DFT results

crystal, symmetry, theory, result
CsRbCu2Se2, "P21/m, monoclinic", r²SCAN+rVV10, n(Cs 5p) per atom summed over filled states 6.0; centroid of the occupied Cs 5p PDOS (E_VBM = 0) -8.88 eV; n(Rb 4p) per atom summed over filled states 6.0; centroid of the occupied Rb 4p PDOS (E_VBM = 0) -11.31 eV; n(Cu 3d) per atom summed over filled states 9.8; centroid of the occupied Cu 3d PDOS (E_VBM = 0) -2.12 eV
LiCoCl3, "P21/m, monoclinic", r²SCAN+U+rVV10, n(Co 3d) per atom summed over filled states 7.2; centroid of the occupied Co 3d PDOS (E_VBM = 0) -2.92 eV; n(Cl 3p) per atom summed over filled states 5.7; centroid of the occupied Cl 3p PDOS (E_VBM = 0) -1.95 eV